crystal  system  functional  remark  result
substitutional N at the O site in low-density amorphous InGaZnO$_{4}$ (ρ = 4.75 g/cm³)  O site originally coordinated by three Zn at 1.95, 2.00 and 2.05 Å and one In at 2.06 Å  DFT (r2SCAN)  a learned potential made the glass; not checked against measurements, and a related check on crystals missed; the RPA puts such levels lower in energy; one site in one model  transition level below conduction band (+1/-1) 0.54 eV
interstitial O in amorphous In-Ga oxide (In:Ga = 1:5)  at a site where it rests at charge 0 as a peroxide ion, with O bonded to Ga at 1.88 Å, In at 2.13 Å, and O bonded to Ga at 1.86 Å  DFT (r2SCAN)  a learned potential made the glass; not checked against measurements, and a related check on crystals missed; a single hole may be bound too weakly; one site in one model; includes a lasting rearrangement of the glass  transition level below conduction band (-1/-2) 1.44 eV; transition level above valence band (-1/-2) 0.61 eV
F-for-O substitution in amorphous In-Ga oxide with 3 In to every 1 Ga  O site originally coordinated by Ga (1.91 Å) and three In (2.20, 2.21 and 2.33 Å)  DFT (r2SCAN)  a learned potential made the glass; not checked against measurements; one site in one model; in a larger cell the conduction band may take its electrons  transition level below conduction band (+1/-1) -1.02 eV
an O vacancy in amorphous In-Ga-Zn oxide (In:Ga:Zn = 1:2:1)  171-atom sample no. 4  DFT (r2SCAN)  a learned potential made the glass; not checked against measurements; the RPA puts such levels lower in energy  transition level below conduction band (+2/0, between each charge's most stable site) -0.46 eV
Cl on O's site in amorphous In-Ga oxide (In:Ga = 1:2)  mean over sites  DD-PBE0  a learned potential made the glass; not checked against measurements; some of its traps are shallow in r2SCAN, and may ionise in a larger cell  transition level below conduction band (+1/-1) -0.14 eV
O vacancy filled by one H in amorphous In-Ga-Zn oxide, In:Ga:Zn atomic ratio 1:3:6  average of 3 sites, each surrounded by 2 Ga + 2 Zn  hybrid DFT (HSE06)  a learned potential made the glass; not checked against measurements; the RPA puts such levels lower in energy; some of its traps are shallow in r2SCAN, and may ionise in a larger cell  transition level below conduction band (+1/-1) -0.30 eV; transition level below conduction band (+1/-1, after any downhill hop at each charge) -0.40 eV
H interstitial in 3:1:2 (In:Sn:Zn) amorphous In-Sn-Zn oxide  N = 145 atoms, sample 4  HISS  a learned potential made the glass; not checked against measurements  transition level below conduction band (+1/-1, between each charge's most stable site, counting only the hydride at -1) -0.80 eV; transition level below conduction band (+1/-1, between each charge's most stable site) -0.27 eV
peroxide center from intrinsic hole trapping in amorphous Ga$_{2}$O$_{3}$ (q = +2)  in the few-Å vicinity of a VBM O atom, initially threefold coordinated by Ga (1.84, 1.92, 2.11 Å)  DFT (r2SCAN)  a learned potential made the glass; not checked against measurements, and a related check on crystals missed; a single hole may be bound too weakly; one site in one model; a lower form of another sort isn't counted  transition level below conduction band (+2/+1) 1.82 eV; transition level above valence band (+2/+1) 0.42 eV